Computed values

substrate-free ZrO2 film 6 cation layers thick, cut parallel to the (001) plane of the antipolar Pbca crystal, 10.1 × 5.3 × 5.1 Å cell setting, bare surfaces, 2 Zr replaced by Gd in the topmost cation layer and 1 O removed from the slab per 53 Å² cell / r2SCAN on r2SCAN+rVV10 geometries (remark: not checked against measurements; includes a lasting rearrangement of the host) / solution energy relative to bixbyite Gd2O3 and monoclinic ZrO2 -0.311 eV per Gd / change in vacuum-level offset upon doping (face nearer the dopants minus far face) -0.08 eV